With DFT-PBEsol, we obtain for InGaTe3 (Cc) (remark: with a line 92% as strong at 171 cm⁻¹) a strongest infrared line of 181 cm⁻¹.
Calculations on Li2Cu2MgSi4O12 (P-1) with r2SCAN+U yield a strongest infrared line of 939 cm⁻¹, a strength of the strongest infrared line of 2147 km/mol per formula unit, a strength per volume of all the infrared lines of 67.74 km/mol per Å³, a share of the strongest infrared line in the strength of all of 15 % and a highest vibration at Γ, without the longitudinal shift of 1052 cm⁻¹.
Calculations on Cu6CrO8 (Fm-3m) with r2SCAN+U yield a strongest infrared line of 448 cm⁻¹, a strength of the strongest infrared line of 3916 km/mol per formula unit, a strength per volume of all the infrared lines of 41.53 km/mol per Å³, a share of the strongest infrared line in the strength of all of 51 % and a highest vibration at Γ, without the longitudinal shift of 631 cm⁻¹.
Calculations on monoclinic Sr2MnMoO6 with r2SCAN+U yield a strongest infrared line of 560 cm⁻¹, a strength of the strongest infrared line of 1524 km/mol per formula unit, a strength per volume of all the infrared lines of 95.75 km/mol per Å³, a share of the strongest infrared line in the strength of all of 12 % and a highest vibration at Γ, without the longitudinal shift of 764 cm⁻¹.
With DFT-r2SCAN, we obtain for Tb2MnSe4 (Fd-3m) (remark: with a line 84% as strong at 187 cm⁻¹) a strongest infrared line of 125 cm⁻¹.